Simulation summary

hybrid DFT (HSE06) predicts that Tc on Ga's site in beta-Ga2O3 (space group C2/m) (charge +1, spin 3/2, on the Ga site with 6 O at a mean 2.00 Å, about Cs symmetry, nucleus: Ga with 4 O at 1.82 to 1.86 Å, 3.38 Å from the atom with the most spin, mean of 2 alike, the lower in isotropic coupling's size of 2 such) has a C$_Q$(⁶⁹Ga) of -20.6 MHz, a nuclear quadrupole coupling asymmetry η of 0.75, a spin density integrated over the atom's Voronoi cell of 0.004 electrons, a s-projected spin magnetization within the atom's PAW sphere of 0.002 electrons, a p-projected spin magnetization within the atom's PAW sphere of 0.003 electrons and a d-orbital spin population in the atom's PAW sphere of 0.002 electrons.
r2SCAN on HSE06 geometries gives the Sc–vacancy complex (ScGa–VGa) in wurtzite GaN (charge -2, spin 1/2, about C1 symmetry, nucleus: Ga with 4 N at 1.92 to 1.96 Å, 1.92 Å from the atom with the most spin, the lower in isotropic coupling's size of 2 such) a C$_Q$(⁶⁹Ga) of 14.1 MHz and a spin density integrated over the atom's Voronoi cell of -0.007 electrons.
DD-PBE0 on HSE06 geometries gives the Ga–Mg complex (GaAl–MgAl) in alpha-Al$_2$O$_3$ (space group R$\bar{3}$c, no. 167) (charge +1, spin 1, about C1 symmetry, nucleus: Ga with 6 O at 1.90 to 2.06 Å, part of the defect, 4.86 Å from the atom with the most spin) a C$_Q$(⁶⁹Ga) of 9.98 MHz and a spin density integrated over the atom's Voronoi cell of 0.001 electrons.